Computed values

crystal & space group & case & method & average nearest-neighbor distance ⟨d$_{NN}$⟩ [Å] & distance between the top and bottom atomic planes of the slab [Å] & minimum nearest-neighbour distance [Å] \\
\hline
MgS$_{2}$ & No. 205 & (001) surface, 9.1 Å slab & HSE06 & 2.228 & 7.452 & 2.067 \\
ScPt2Zn & I-4m2 & (100) surface, 3.8 Å film & r2SCAN & 2.619 & 3.691 & 2.580 \\
SmOBr & P4/nmm & (100) surface, 3.9 Å film & PBEsol & 2.471 & 2.879 & 2.209 \\
CaRb$_{2}$Cl$_{2}$I$_{2}$ & No. 139 & (100) surface, 8.0 Å slab & HSE06 & 3.067 & 5.415 & 2.656 \\
BaSe$_{3}$ & No. 63 & (001) surface, 5.8 Å slab & HSE06 & 2.586 & 4.257 & 2.362 \\
NiCa$_{6}$As$_{2}$ & No. 189 & (10$\bar{1}$0) surface, 13.6 Å slab & r2SCAN & 2.959 & 12.33 & 2.874 \\
CoB & I41/amd & (110) surface, 6.2 Å film & r2SCAN & 1.903 & 4.989 & 1.763 \\
Cu$_{4}$Au$_{5}$Mg & No. 123 & (110) surface, 9.0 Å slab & r2SCAN & 2.644 & 7.034 & 2.606 \\
CdCs$_{2}$GeTe$_{4}$ & No. 121 & (100) surface, 4.5 Å slab & HSE06 & 2.928 & 2.771 & 2.614 \\
PdNb$_{6}$Ta$_{5}$ & No. 71 & (001) surface, 6.9 Å slab & r2SCAN & 2.786 & 4.577 & 2.751 \\
Rb2TeSe2 & Cmc21 & (110) surface, 19.0 Å film & HSE06 & 2.937 & 18.79 & 2.522 \\
Ge$_{2}$Si$_{5}$C & No. 8 & (010) surface, 3.7 Å slab & r2SCAN & 2.073 & 3.943 & 1.801 \\
Ag$_{2}$SiAs$_{2}$ & No. 122 & (110) surface, 7.2 Å slab & HSE06 & 2.440 & 6.469 & 2.279 \\
Al$_{3}$Zn$_{4}$ & No. 176 & (0001) surface, 11.5 Å slab & r2SCAN & 2.727 & 9.139 & 2.702 \\
Al$_{2}$Fe$_{3}$Si & No. 194 & (10$\bar{1}$0) surface, 8.3 Å slab & r2SCAN & 2.436 & 7.010 & 2.275 \\
Ti4AgZn & P4/mmm & (110) surface, 6.2 Å film & r2SCAN & 2.697 & 4.710 & 2.602 \\